Calculated properties

When TaNbMo8 (Cmmm) is calculated with r²SCAN, the density is 10.76 g/cm³, the mean distance to the nearest neighbour is 2.730 Å, the lattice constant a is 4.491 Å, the lattice constant b is 15.94 Å, the lattice constant c is 4.492 Å and the mean distance from Ta to its 8 nearest neighbours is 2.787 Å.
We ran GGA-PBEsol on MnNbVO6 (P1) and found that its density is 3.935 g/cm³, its mean distance to the nearest neighbour is 1.799 Å, its lattice constant a is 3.620 Å, its lattice constant b is 5.259 Å, its lattice constant c is 7.052 Å and its mean distance from the Mn site to its 4 nearest neighbours is 2.092 Å.
We ran r²SCAN on NbAgCu4 (F-43m) and found that its density is 9.470 g/cm³, its mean distance to the nearest neighbour is 2.555 Å, its lattice constant a is 6.833 Å and its mean distance from the Nb site to its 16 nearest neighbours is 2.865 Å.
When MgZn3Se2Te2 (C2) is calculated with r²SCAN, the density is 4.950 g/cm³, the mean distance to the nearest neighbour is 2.528 Å, the lattice constant a is 13.29 Å, the lattice constant b is 5.970 Å, the lattice constant c is 5.975 Å and the β of the conventional cell is 116.3 °.
We ran r²SCAN on SrCaSbI (R3m) and found that its density is 4.144 g/cm³, its mean distance to the nearest neighbour is 3.252 Å, its lattice constant a is 4.750 Å, its lattice constant c is 23.16 Å and its mean distance from the Sb site to its 6 nearest neighbours is 3.180 Å.
We ran r²SCAN on MgS2 (R-3m) and found that its density is 2.385 g/cm³, its mean distance to the nearest neighbour is 2.257 Å, its lattice constant a is 3.943 Å, its lattice constant c is 13.72 Å and its mean distance from the Mg site to its 8 nearest neighbours is 2.930 Å.
We ran r²SCAN on InGa2As3 (I-4m2) (remark: doubtful: two programs disagree under PBEsol) and found that its density is 5.393 g/cm³.
When AgGaSe2 (P-4m2) is calculated with HSE, the density is 5.572 g/cm³, the mean distance to the nearest neighbour is 2.492 Å, the lattice constant a is 3.963 Å, the lattice constant c is 6.366 Å and the mean distance from the Ga site to its 4 nearest neighbours is 2.438 Å. Experiment gives AgGaSe2 (chalcopyrite, I-42d) a density of 5.7 g/cm³ (298 K).